{"formula": "a-SiO2 terminated by OH at an areal density of 4.1 nm⁻²", "case": "band of the scissor of CH2 bonded to C and N (mixed with the antisymmetric deformation of CH3 bonded to C; antisymmetric deformation of CH3 bonded to N; the lower in wavenumber of 2 such; one mode per cell) at the reacting site before the step O-H* + (O)2Hf(NEtMe)2* → (O)3Hf(NEtMe)* + HNEtMe (earlier: Hf(NEtMe)4 binds at O-H and loses NEtMe as HNEtMe, then the grafted group loses NEtMe as HNEtMe to another O-H), 1.5 nm² surface cell", "xc": "rev-vdW-DF2", "remark": "not checked against measurements; one small patch, and a learned potential made the glass", "IR intensity per cell with the field normal to the surface [km/mol]": 0.5}